compound & symmetry & theory & Ti 3d partial density of states at the Fermi level per eV per Ti atom & Ir 5d partial density of states at the Fermi level per eV per Ir atom & Au 5d partial density of states at the Fermi level per eV per Au atom \\
\hline
TiIrAu & C2/m & r²SCAN & 0.75 & 0.48 & 0.061 \\